At the HSE06 level, Li₃VS₃Se (R3m) shows an enthalpy of formation of -1.20 eV atom⁻¹.

According to r²SCAN, Cu₃AsSeS₃ (R3m) has an enthalpy of formation of -0.26 eV atom⁻¹.

At the PBEsol level, Sr2AuAs (Fm-3m) shows an enthalpy of formation of -0.95 eV atom⁻¹.

At the mBEEF level, WTiSi (Pmmn) (remark: doubtful: it includes the strain energy of another functional's geometry) shows an enthalpy of formation of -0.42 eV atom⁻¹.

According to HSE06, ordered Ta₁.₅Nb₁.₅Ru (I4mm) has an enthalpy of formation of -0.33 eV atom⁻¹.

At the LDA level, Mg₂Au₄Se₅S₃ (P1) (remark: doubtful: it includes the strain energy of another functional's geometry) shows an enthalpy of formation of -0.43 eV atom⁻¹.

At the r2SCAN+D3(BJ) level, Mg₂CdZn₂Se₅ (I4̄m2) (remark: doubtful: it includes the strain energy of another functional's geometry) shows an enthalpy of formation of -1.05 eV atom⁻¹.

At the PBEsol level, Hg₂MgSeTe₂ (Cm) shows an enthalpy of formation of -0.40 eV atom⁻¹.

According to LDA, In2TiCl6 (C2/m) (remark: doubtful: it includes the strain energy of another functional's geometry) has an enthalpy of formation of -1.40 eV atom⁻¹.

At the LDA level, Rb₂Li₂SiO₄ (C2/m) (remark: doubtful: it includes the strain energy of another functional's geometry) shows an enthalpy of formation of -2.20 eV atom⁻¹.

At the PBEsol+D3 level, KLiSnS₂ (C2/m) shows an enthalpy of formation of -1.02 eV atom⁻¹.

At the r2SCAN+D3(BJ)-ATM level, CBiO₃ (R3̄m) shows an enthalpy of formation of -1.34 eV atom⁻¹.

At the vdW-DF3-opt2 level, Ag₂GaBSe₄ (I4̄) (remark: doubtful: it includes the strain energy of another functional's geometry) shows an enthalpy of formation of -0.24 eV atom⁻¹.

At the r2SCAN+D3(BJ)-ATM level, HfO₂ (Pnma) shows an enthalpy of formation of -3.80 eV atom⁻¹. In the lab, HfO2 (phase not stated) shows a formation enthalpy of -1094 kJ/mol.

At the PET-OMAD-S (machine-learned potential) level, HfTi3C2N2 (I4/mmm) shows an enthalpy of formation of -1.46 eV atom⁻¹.

According to r2SCAN+rVV10, YHf₂NbO₈ (I4̄) has an enthalpy of formation of -3.63 eV atom⁻¹.

According to SevenNet-0 (machine-learned potential), Sr₂O₅I (C2) has an enthalpy of formation of -1.80 eV atom⁻¹.

According to RPA@r2SCAN, Sr₂CdH₆ (Fm3̄m) has an enthalpy of formation of -0.26 eV atom⁻¹.

According to r²SCAN, ZrIrCuIn (F-43m) has an enthalpy of formation of -0.50 eV atom⁻¹.

At the SG4 level, TaRh₅ (Cmmm) shows an enthalpy of formation of -0.39 eV atom⁻¹.

At the HSE06 level, Cu₂ZnSnSeTe₃ (Cm) shows an enthalpy of formation of -0.39 eV atom⁻¹.

According to r2SCAN+rVV10, YbRu2Si2 (I4/mmm) (remark: doubtful: it includes the strain energy of another functional's geometry) has an enthalpy of formation of -0.86 eV atom⁻¹.

According to LDA, NbCr2Si (Ama2) (remark: doubtful: it includes the strain energy of another functional's geometry) has an enthalpy of formation of -0.31 eV atom⁻¹.

At the AM05 level, BaSn2 (Pnma) (remark: doubtful: it includes the strain energy of another functional's geometry) shows an enthalpy of formation of -0.58 eV atom⁻¹.